{"compound": "cubic perovskite TlNiF3", "space_group": "#221", "method": "DFT-r2SCAN", "volume [Å³ per atom]": 13.6}
{"compound": "BaCaBe4P4", "space_group": "Cmmm", "method": "diffusion Monte Carlo on cohesion (with LDA's fixed nodes)", "cohesive energy by diffusion Monte Carlo [eV per atom]": 3.84}
{"compound": "PbMg(CO3)2", "space_group": "#148", "method": "r2SCANh", "formation energy [eV per atom]": -1.86}
{"compound": "lithium iron molybdenum oxide Li2FeMoO6", "space_group": "#146", "method": "DFT-r2SCAN", "largest atomic moment [μB]": 3.67, "magnetisation [T]": 0.00, "lead of parallel spins over the best other order [meV per magnetic atom]": -17}
{"compound": "MnFeGe4", "space_group": "P4/nbm", "method": "DFT-r2SCAN", "bulk modulus [GPa]": 77}
{"compound": "titanium copper phosphide Ti5CuP2", "space_group": "#63", "method": "DFT-r2SCAN", "net magnetic moment [μB per atom]": 0.00}
{"compound": "K2MnBr6", "space_group": "Fm-3m", "method": "r2SCAN+rVV10", "bulk modulus [GPa]": 20}
{"compound": "V3AsN", "space_group": "#63", "method": "DFT-r2SCAN", "density [g/cm³]": 6.62, "energy above competing phases [meV/atom]": 61, "cohesive energy [eV/atom]": 5.19, "states at Fermi level [per eV per atom]": 0.60}
{"compound": "RbAlSiO4", "space_group": "#173", "method": "DFT-PBE", "density [g/cm³]": 3.10, "energy above competing phases [meV/atom]": 7, "cohesive energy [eV/atom]": 5.80, "measured": "RbAlSiO4 (Pna21): density = 3.14 g/cm³"}
{"compound": "strontium lanthanum osmium oxide Sr2LaOsO6", "space_group": "#7", "method": "DFT-r2SCAN", "density [g/cm³]": 6.80, "cohesive energy [eV/atom]": 5.92}
{"compound": "lanthanum rhodium phosphide LaRh2P2", "space_group": "#139", "method": "DFT-PBE", "energy above competing phases [meV/atom]": 60}
{"compound": "Li7Zn2F11", "space_group": "P1", "method": "DFT-r2SCAN", "density [g/cm³]": 3.42, "energy above competing phases [meV/atom]": 32, "cohesive energy [eV/atom]": 4.15}
{"compound": "zinc beryllium selenide ZnBe3Se4", "space_group": "#121", "method": "DFT-HSE06", "computed least direct gap [eV]": 3.53, "density [g/cm³]": 4.60, "energy above competing phases [meV/atom]": 19}
{"compound": "half-Heusler CePtBi", "method": "DFT-r2SCAN", "density [g/cm³]": 11.16, "energy above competing phases [meV/atom]": -96, "cohesive energy [eV/atom]": 5.10}
{"compound": "MoMn3B4", "space_group": "Pm", "method": "DFT-PBE", "volume [Å³ per atom]": 9.0}
{"compound": "potassium gold iodide KAu2I3", "space_group": "#12", "method": "r2SCAN+rVV10", "volume [Å³ per atom]": 39.5}